Relaxed structures from a DFT study of interstitial Li at the 90° Shockley partial in C (Fd-3m)

They can include metastable forms and reference structures, such as a clean host or a free molecule. Learned potentials proposed many of the starting structures, and made any amorphous part.

The defect in the dipole's cell (C576Li, charge +1), relaxed in r2SCAN:
577
Lattice="12.3639 -12.4029 0.0097 13.8274 12.4029 -0.0127 0 0 10.0687" pbc="T T T"
C 12.925 -10.567 0.014
C 14.337 -10.035 0.016
C 9.912 -8.519 0.011
C 14.277 -8.492 0.012
C 11.363 -7.99 0.011
C 15.7 -7.961 0.009
C 6.919 -6.462 0.012
C 11.339 -6.438 0.009
C 15.686 -6.435 0.007
C 8.393 -5.926 0.004
C 12.797 -5.924 0.009
C 12.817 -4.379 0.008
C 17.143 -4.411 0.007
C 14.283 -3.873 0.006
C 18.59 -3.928 0.017
C 5.401 -3.848 0.004
C 9.896 -3.842 0.006
C 18.623 -2.398 0.025
C 9.959 -2.287 0.008
C 14.351 -2.329 0.005
C 2.361 -1.814 0.015
C 11.476 -1.789 0.007
C 2.198 -0.246 0.031
C 11.629 -0.244 0.017
C 0.711 0.266 0.013
C 4.981 0.317 0.046
C 13.115 0.261 0.003
C 13.254 1.806 0.005
C 22.375 1.772 -0.003
C 4.833 1.892 0.007
C 8.998 1.93 0.018
C 19.256 2.23 0.033
C 14.744 2.314 0.001
C 23.813 2.336 0.001
C 10.431 2.377 0.006
C 19.266 3.815 0.016
C 10.487 3.902 0.005
C 14.817 3.859 0.002
C 11.934 4.395 0.003
C 16.302 4.364 0.003
C 20.756 4.351 0.005
C 7.637 5.946 -0.002
C 11.956 5.926 0.002
C 16.319 5.922 0.002
C 9.079 6.434 0.01
C 13.401 6.44 0
C 17.789 6.443 0.003
C 9.076 7.943 0.02
C 13.384 7.982 -0.003
C 17.768 8.009 -0.002
C 10.504 8.458 -0.008
C 14.822 8.506 -0.003
C 14.759 10.053 -0.004
C 20.069 -1.937 0.105
C 8.776 0.447 0.174
C 20.396 -0.453 0.388
C 7.274 0.458 0.842
C 21.952 -0.427 1.012
C 6.946 1.944 1.139
C 7.661 -3.813 1.234
C 7.673 -2.232 1.203
C 22.133 -1.955 1.234
C 9.263 -1.739 1.25
C 18.088 -0.324 1.233
C 15.291 0.241 1.239
C 24.751 0.251 1.241
C 8.327 2.475 1.248
C 5.481 4.458 1.231
C 12.594 10.035 1.248
C 10.754 -10.581 1.266
C 12.178 -10.048 1.271
C 12.108 -8.502 1.27
C 16.424 -8.47 1.261
C 9.149 -8.023 1.27
C 13.544 -7.98 1.269
C 9.128 -6.448 1.265
C 13.523 -6.439 1.267
C 17.839 -6.441 1.255
C 19.282 -5.959 1.265
C 6.179 -5.939 1.27
C 10.602 -5.924 1.268
C 14.968 -5.925 1.266
C 19.284 -4.46 1.276
C 10.617 -4.364 1.267
C 14.988 -4.392 1.265
C 6.169 -4.347 1.26
C 20.718 -3.977 1.311
C 12.101 -3.86 1.267
C 16.438 -3.896 1.264
C 20.706 -2.488 1.331
C 16.495 -2.358 1.26
C 3.13 -2.321 1.274
C 12.169 -2.313 1.268
C 17.943 -1.885 1.267
C 4.59 -1.761 1.283
C 13.659 -1.808 1.263
C 13.795 -0.263 1.255
C 4.437 -0.199 1.343
C 9.516 -0.189 1.312
C 2.893 0.293 1.303
C 10.973 0.283 1.283
C 19.901 1.699 1.335
C 11.102 1.832 1.269
C 15.447 1.784 1.254
C 2.713 1.856 1.268
C 21.543 2.221 1.268
C 12.567 2.33 1.265
C 16.976 2.277 1.255
C 4.101 2.403 1.259
C 17.031 3.836 1.26
C 21.494 3.82 1.261
C 12.637 3.872 1.262
C 8.347 3.96 1.258
C 18.528 4.339 1.274
C 9.785 4.425 1.262
C 14.103 4.38 1.26
C 9.8 5.936 1.267
C 14.126 5.925 1.259
C 18.533 5.924 1.264
C 11.237 6.439 1.261
C 15.586 6.441 1.259
C 11.226 7.966 1.258
C 15.566 7.995 1.257
C 12.65 8.493 1.255
C 17.021 8.527 1.258
C 14.005 10.568 1.252
C 13.86 12.14 1.251
C 19.536 0.163 1.461
C 7.371 -0.158 2.317
Li 21.124 -0.872 2.394
C 6.206 2.47 2.435
C 12.927 -10.566 2.531
C 14.337 -10.034 2.534
C 9.91 -8.52 2.527
C 14.276 -8.494 2.528
C 11.363 -7.991 2.527
C 15.699 -7.969 2.525
C 6.918 -6.464 2.528
C 11.339 -6.439 2.526
C 15.683 -6.445 2.524
C 8.391 -5.923 2.521
C 12.797 -5.925 2.526
C 17.118 -5.944 2.519
C 12.817 -4.38 2.525
C 17.127 -4.436 2.524
C 8.395 -4.339 2.512
C 18.561 -3.977 2.53
C 14.281 -3.874 2.524
C 5.433 -3.818 2.523
C 9.89 -3.835 2.526
C 18.553 -2.496 2.544
C 22.835 -2.406 2.522
C 9.942 -2.277 2.53
C 14.348 -2.332 2.521
C 5.391 -2.22 2.515
C 2.353 -1.816 2.528
C 11.47 -1.785 2.532
C 15.81 -1.835 2.517
C 7.02 -1.698 2.451
C 15.936 -0.285 2.502
C 24.061 -0.284 2.482
C 2.191 -0.245 2.537
C 11.622 -0.242 2.546
C 17.388 0.189 2.473
C 22.566 0.241 2.456
C 0.714 0.266 2.52
C 13.118 0.262 2.53
C 17.652 1.739 2.537
C 13.257 1.806 2.523
C 22.355 1.779 2.504
C 4.808 1.942 2.526
C 8.966 1.879 2.517
C 14.748 2.312 2.518
C 23.809 2.335 2.51
C 10.416 2.354 2.524
C 10.478 3.891 2.521
C 14.819 3.859 2.518
C 6.202 3.966 2.472
C 20.755 4.347 2.526
C 11.93 4.389 2.52
C 16.304 4.365 2.518
C 7.632 4.454 2.509
C 11.953 5.923 2.519
C 16.322 5.925 2.517
C 7.637 5.953 2.52
C 9.081 6.436 2.53
C 13.4 6.438 2.517
C 17.796 6.449 2.519
C 9.078 7.941 2.545
C 13.383 7.981 2.515
C 17.779 8.026 2.515
C 10.501 8.466 2.522
C 14.82 8.504 2.514
C 14.754 10.051 2.512
C 11.857 10.55 2.506
C 8.823 0.318 2.553
C 19.247 2.234 2.583
C 19.262 3.815 2.552
C 19.902 -1.999 2.678
C 5.03 0.445 2.697
C 19.56 -0.448 3.008
C 6.521 0.453 3.376
C 18.114 -0.449 3.623
C 6.849 1.933 3.67
C 10.746 -10.583 3.784
C 12.175 -10.05 3.788
C 12.106 -8.504 3.787
C 16.422 -8.465 3.788
C 9.159 -8.006 3.787
C 13.543 -7.982 3.787
C 9.135 -6.441 3.782
C 13.522 -6.441 3.785
C 17.841 -6.441 3.775
C 19.283 -5.953 3.789
C 6.178 -5.94 3.786
C 10.605 -5.921 3.784
C 14.965 -5.93 3.784
C 19.286 -4.451 3.799
C 6.169 -4.35 3.779
C 10.619 -4.364 3.783
C 14.983 -4.399 3.784
C 20.724 -3.967 3.823
C 12.103 -3.859 3.784
C 16.428 -3.908 3.783
C 7.657 -3.815 3.77
C 16.473 -2.383 3.785
C 3.121 -2.33 3.78
C 12.173 -2.314 3.785
C 7.666 -2.229 3.752
C 17.897 -1.94 3.778
C 22.098 -1.901 3.789
C 4.558 -1.762 3.778
C 13.661 -1.807 3.781
C 9.224 -1.74 3.809
C 13.799 -0.262 3.783
C 21.981 -0.291 3.776
C 4.288 -0.192 3.84
C 15.285 0.243 3.77
C 2.843 0.287 3.806
C 10.924 0.289 3.818
C 24.746 0.252 3.757
C 11.093 1.832 3.788
C 15.44 1.788 3.779
C 2.708 1.859 3.786
C 12.565 2.328 3.781
C 16.958 2.288 3.779
C 21.588 2.297 3.795
C 4.1 2.419 3.786
C 8.291 2.394 3.759
C 17.025 3.842 3.78
C 8.329 3.923 3.767
C 12.636 3.871 3.779
C 21.525 3.852 3.782
C 18.522 4.349 3.792
C 9.776 4.407 3.778
C 14.103 4.378 3.777
C 5.483 4.454 3.752
C 9.794 5.926 3.784
C 14.126 5.924 3.776
C 18.531 5.927 3.781
C 11.236 6.433 3.777
C 15.586 6.439 3.775
C 11.225 7.959 3.776
C 15.565 7.992 3.773
C 12.65 8.492 3.772
C 17.016 8.523 3.772
C 12.595 10.036 3.768
C 14.008 10.569 3.769
C 13.865 12.139 3.762
C 20.704 -2.464 3.868
C 9.37 -0.194 3.858
C 20.125 1.732 3.862
C 20.478 0.189 4.019
C 6.429 -0.177 4.83
C 9.911 -8.519 5.047
C 14.277 -8.492 5.047
C 11.363 -7.99 5.047
C 15.7 -7.961 5.044
C 6.919 -6.461 5.046
C 11.338 -6.438 5.044
C 15.686 -6.435 5.043
C 8.393 -5.926 5.038
C 12.797 -5.924 5.044
C 17.127 -5.93 5.037
C 12.816 -4.379 5.043
C 17.142 -4.412 5.043
C 8.4 -4.348 5.028
C 14.282 -3.873 5.042
C 5.401 -3.848 5.038
C 9.896 -3.842 5.04
C 22.828 -2.423 5.038
C 5.343 -2.292 5.028
C 9.959 -2.287 5.043
C 14.349 -2.329 5.042
C 2.361 -1.814 5.049
C 11.476 -1.789 5.042
C 15.817 -1.835 5.037
C 6.796 -1.724 4.962
C 15.987 -0.291 5.005
C 24.095 -0.285 5.017
C 17.538 0.194 4.969
C 22.65 0.203 5
C 13.115 0.261 5.038
C 17.692 1.741 5.012
C 13.254 1.806 5.04
C 22.372 1.772 5.047
C 4.834 1.892 5.041
C 14.744 2.314 5.036
C 23.812 2.335 5.04
C 6.207 2.45 4.968
C 10.431 2.377 5.041
C 10.487 3.902 5.039
C 14.817 3.859 5.037
C 6.197 3.955 5.001
C 7.631 4.443 5.024
C 11.934 4.395 5.037
C 16.302 4.365 5.037
C 20.755 4.353 5.041
C 7.637 5.945 5.033
C 11.956 5.927 5.036
C 16.319 5.922 5.036
C 9.079 6.434 5.046
C 13.401 6.44 5.034
C 17.789 6.443 5.038
C 13.384 7.982 5.032
C 17.768 8.009 5.032
C 10.502 8.46 5.032
C 14.822 8.506 5.032
C 14.758 10.053 5.031
C 11.858 10.544 5.024
C 12.925 -10.567 5.05
C 14.337 -10.036 5.051
C 18.589 -3.928 5.055
C 18.621 -2.399 5.067
C 2.198 -0.246 5.067
C 11.629 -0.244 5.052
C 0.711 0.266 5.05
C 4.981 0.317 5.08
C 8.998 1.93 5.052
C 19.254 2.233 5.072
C 19.265 3.817 5.051
C 9.075 7.942 5.061
C 20.068 -1.935 5.159
C 8.776 0.447 5.208
C 20.406 -0.453 5.458
C 7.274 0.458 5.877
C 21.899 -0.445 6.13
C 7.673 -2.232 6.238
C 6.947 1.944 6.173
C 10.752 -10.584 6.304
C 12.177 -10.049 6.307
C 12.108 -8.503 6.305
C 16.424 -8.47 6.296
C 9.147 -8.024 6.305
C 13.544 -7.98 6.304
C 9.128 -6.448 6.3
C 13.524 -6.439 6.302
C 17.84 -6.44 6.29
C 19.283 -5.957 6.3
C 6.178 -5.938 6.304
C 10.602 -5.925 6.303
C 14.969 -5.925 6.301
C 19.289 -4.458 6.312
C 10.617 -4.364 6.302
C 14.989 -4.391 6.3
C 6.169 -4.347 6.294
C 20.72 -3.97 6.348
C 12.101 -3.86 6.302
C 16.44 -3.894 6.3
C 7.661 -3.813 6.268
C 16.499 -2.357 6.298
C 3.131 -2.321 6.309
C 12.169 -2.313 6.303
C 17.949 -1.881 6.307
C 22.116 -1.944 6.296
C 4.59 -1.761 6.317
C 13.658 -1.807 6.299
C 9.263 -1.739 6.284
C 13.796 -0.263 6.291
C 18.094 -0.32 6.269
C 9.516 -0.189 6.346
C 15.292 0.242 6.276
C 24.745 0.247 6.282
C 2.894 0.293 6.338
C 10.973 0.283 6.318
C 11.102 1.832 6.303
C 15.447 1.785 6.289
C 2.714 1.856 6.303
C 21.536 2.225 6.306
C 12.567 2.33 6.3
C 16.976 2.278 6.291
C 4.101 2.404 6.294
C 8.327 2.475 6.283
C 17.031 3.836 6.294
C 21.492 3.822 6.297
C 12.637 3.871 6.296
C 8.347 3.96 6.293
C 18.527 4.34 6.309
C 9.785 4.425 6.297
C 14.103 4.379 6.295
C 5.481 4.458 6.266
C 9.8 5.935 6.302
C 14.126 5.925 6.293
C 18.533 5.925 6.299
C 11.237 6.439 6.295
C 15.586 6.441 6.293
C 11.226 7.965 6.294
C 15.567 7.994 6.292
C 12.65 8.492 6.29
C 17.021 8.527 6.292
C 12.592 10.033 6.285
C 14.004 10.567 6.287
C 13.858 12.138 6.288
C 20.716 -2.473 6.388
C 4.437 -0.199 6.377
C 19.901 1.7 6.37
C 19.548 0.16 6.507
C 7.371 -0.158 7.351
C 8.395 -4.338 7.546
C 5.391 -2.22 7.549
C 7.02 -1.698 7.485
C 15.943 -0.284 7.538
C 24.042 -0.293 7.513
C 17.402 0.189 7.51
C 22.493 0.201 7.47
C 22.338 1.765 7.535
C 23.8 2.323 7.544
C 6.206 2.47 7.47
C 6.202 3.966 7.507
C 7.632 4.454 7.543
C 13.383 7.98 7.549
C 17.779 8.026 7.549
C 14.82 8.503 7.548
C 14.755 10.05 7.545
C 11.852 10.546 7.539
C 12.928 -10.567 7.565
C 14.338 -10.034 7.568
C 9.906 -8.525 7.561
C 14.277 -8.493 7.563
C 11.36 -7.993 7.561
C 15.7 -7.968 7.559
C 6.918 -6.463 7.562
C 11.338 -6.441 7.561
C 15.685 -6.442 7.558
C 8.391 -5.923 7.555
C 12.797 -5.925 7.56
C 17.122 -5.939 7.553
C 12.817 -4.38 7.56
C 17.135 -4.428 7.558
C 18.573 -3.963 7.563
C 14.282 -3.873 7.558
C 5.433 -3.818 7.558
C 9.89 -3.835 7.56
C 18.592 -2.478 7.573
C 22.828 -2.407 7.557
C 9.942 -2.277 7.565
C 14.35 -2.331 7.556
C 2.353 -1.817 7.562
C 11.47 -1.785 7.566
C 15.814 -1.834 7.552
C 2.192 -0.246 7.571
C 11.622 -0.242 7.581
C 0.716 0.265 7.554
C 8.823 0.318 7.588
C 13.119 0.262 7.565
C 17.656 1.739 7.571
C 13.257 1.806 7.557
C 4.809 1.942 7.56
C 8.966 1.878 7.551
C 19.248 2.235 7.617
C 14.748 2.313 7.552
C 10.416 2.354 7.559
C 19.262 3.815 7.586
C 10.478 3.891 7.556
C 14.819 3.859 7.553
C 20.754 4.35 7.56
C 11.93 4.388 7.554
C 16.305 4.365 7.553
C 11.954 5.922 7.553
C 16.322 5.925 7.551
C 7.638 5.953 7.555
C 9.081 6.435 7.565
C 13.4 6.438 7.551
C 17.796 6.45 7.554
C 9.078 7.94 7.578
C 10.5 8.466 7.556
C 19.973 -1.946 7.68
C 5.03 0.445 7.732
C 19.646 -0.459 7.975
C 6.521 0.453 8.41
C 18.142 -0.449 8.647
C 6.85 1.933 8.705
C 10.745 -10.586 8.814
C 12.174 -10.051 8.82
C 12.106 -8.504 8.821
C 16.423 -8.464 8.822
C 9.158 -8.007 8.82
C 13.543 -7.982 8.821
C 9.135 -6.442 8.816
C 13.522 -6.441 8.819
C 17.842 -6.439 8.809
C 19.284 -5.95 8.822
C 6.178 -5.94 8.82
C 10.605 -5.921 8.818
C 14.967 -5.928 8.817
C 6.169 -4.35 8.814
C 10.619 -4.364 8.817
C 14.986 -4.397 8.817
C 19.29 -4.448 8.83
C 12.103 -3.859 8.818
C 16.433 -3.904 8.815
C 7.657 -3.814 8.804
C 16.486 -2.379 8.814
C 3.121 -2.33 8.815
C 12.173 -2.314 8.819
C 7.666 -2.229 8.786
C 17.919 -1.932 8.802
C 22.092 -1.895 8.804
C 4.558 -1.762 8.813
C 13.662 -1.807 8.815
C 9.224 -1.74 8.844
C 13.801 -0.262 8.817
C 21.948 -0.316 8.756
C 15.288 0.243 8.803
C 24.744 0.248 8.78
C 2.843 0.287 8.84
C 11.093 1.832 8.822
C 15.441 1.788 8.814
C 2.709 1.859 8.82
C 12.565 2.328 8.815
C 16.96 2.287 8.812
C 21.584 2.297 8.823
C 4.101 2.419 8.82
C 8.291 2.394 8.793
C 17.026 3.842 8.815
C 8.329 3.923 8.801
C 12.637 3.871 8.813
C 21.524 3.851 8.815
C 18.523 4.349 8.826
C 9.776 4.407 8.813
C 14.103 4.378 8.811
C 5.484 4.455 8.786
C 9.794 5.926 8.817
C 14.126 5.924 8.81
C 18.531 5.927 8.816
C 11.236 6.431 8.811
C 15.586 6.439 8.81
C 11.226 7.956 8.807
C 15.565 7.991 8.807
C 12.651 8.49 8.805
C 17.017 8.523 8.807
C 12.596 10.034 8.799
C 14.008 10.568 8.801
C 13.865 12.138 8.791
C 20.724 -3.96 8.851
C 20.716 -2.454 8.88
C 4.288 -0.192 8.874
C 9.37 -0.194 8.892
C 10.924 0.289 8.852
C 20.128 1.728 8.889
C 20.496 0.183 9.012
C 6.429 -0.177 9.865
C 6.796 -1.724 9.997
C 15.99 -0.291 10.037
C 24.102 -0.285 10.036
C 17.545 0.193 9.996
C 22.661 0.205 9.976
C 17.695 1.739 10.046
C 6.207 2.45 10.002
C 6.197 3.955 10.035
C 17.127 -5.93 10.07
C 8.4 -4.348 10.062
C 22.833 -2.427 10.052
C 5.343 -2.292 10.062
C 15.822 -1.834 10.066
C 7.631 4.443 10.058
C 11.861 10.544 10.052
